RPBE on rescaled r²SCAN geometries gives an unsupported (10-10) film with a thickness of 1.12 nm, made of Mo1 P1 in P-6m2 (8-atomic-layer slab with inequivalent surfaces, ordered F overlayer adsorbed on the P-terminated top at a coverage of 9.7 atoms nm⁻², current in the [0001] direction at 300 K) (remark: not checked against measurements) a ballistic conductance per width (Fermi level shifted by -0.2 eV) of 10.0 G₀/nm, a ballistic conductance per width (Fermi level shifted by -0.1 eV) of 7.99 G₀/nm, a ballistic conductance per width (Fermi level shifted by +0.1 eV) of 7.81 G₀/nm and a ballistic conductance per width (Fermi level shifted by +0.2 eV) of 7.97 G₀/nm.